Computed values

r2SCAN+rVV10 predicts that the etch step (*Ge)GeF3 + H(g) → *Ge• + GeHF3(g) (H• breaking the last Ge-Ge back bond) on H-terminated Ge(111) with one H per top-layer Ge atom (cell area 1.25 nm²) (remark: this method missed its lab check on barriers; no saddle was found; semilocal DFT tends to lower or remove radicals' barriers) has an activation energy from the initial state of 0.00 eV and an overall barrier height with desorption, max(E$_{j}$ − E$_{i}$) for state j after state i of 0.29 eV.
r2SCAN meta-GGA gives W substituting for Al at the Σ5 (310)[001] symmetric tilt grain boundary in θ-CuAl2 (1.1 solute atoms per nm²) (remark: may include another fault beside the boundary) a minimum W-Al internuclear distance of 2.61 Å, a minimum W-Cu internuclear distance of 2.72 Å and an extra boundary-normal displacement of the grains compared with the clean boundary (positive = expansion) of 0.02 Å.